GGA-PBE gives the neutral point defect V_Ge (next to 2 Ge and 2 Pb) in Ge3 Pb1 (P-4m2) (32-site supercell, μ_Ge at the Ge-rich limit) a formation energy of 0.80 eV.